DFT results

| crystal | system | theory | result |
|---|---|---|---|
| gaseous AsS⁻ | triplet, anion of: arsenic monosulfide | ωB97X-D3(BJ) | E_ZPE 0.032 eV; harmonic vibrational frequency 514 cm⁻¹ |
| gaseous Al(CF3)3⁺ | doublet, in loosely held pieces, cation of: tris(trifluoromethyl)aluminium | ωB97X-D3(BJ) | E_ZPE 1.084 eV |
| gaseous [TaCl5]2 | name: tantalum pentachloride dimer | ωB97X-D3(BJ) | E_ZPE 0.403 eV |
| gaseous GaCl3(NMe3)⁺ | doublet, in loosely held pieces, cation of: trichloro(trimethylamine)gallium | ωB97X-D3(BJ) | E_ZPE 3.382 eV |
| gaseous AuBr2⁻ | singlet, anion of: gold dibromide | ωB97X-D3(BJ) | E_ZPE 0.037 eV |
| gaseous GeMe(OH)3 | name: trihydroxy(methyl)germane | ωB97X-D3(BJ) | E_ZPE 2.131 eV |
| gaseous MoF6⁻ | doublet, anion of: molybdenum hexafluoride | ωB97X-D3(BJ) | E_ZPE 0.333 eV; ω_min (harmonic) 89 cm⁻¹; max. harmonic vib. freq. 690 cm⁻¹ |
| gaseous TaF5(AsH3) | name: (arsine)pentafluorotantalum | ωB97X-D3(BJ) | E_ZPE 0.983 eV |
| gaseous BF3⁺ | doublet, cation of: boron trifluoride | ωB97X-D3(BJ) | E_ZPE 0.283 eV |
| gaseous YCl2(NCO)⁺ | doublet, cation of: dichloro(isocyanato)yttrium | ωB97X-D3(BJ) | E_ZPE 0.395 eV; ω_min (harmonic) 45 cm⁻¹; max. harmonic vib. freq. 2208 cm⁻¹ |
| gaseous Mn(iPr-amd)⁻ | sextet, anion of: (N,N'-diisopropylacetamidinato)manganese | ωB97X-D3(BJ) | E_ZPE 6.625 eV |
| gaseous HfMe(OMe)⁻ | doublet, anion of: methoxo(methyl)hafnium | ωB97X-D3(BJ) | E_ZPE 1.982 eV |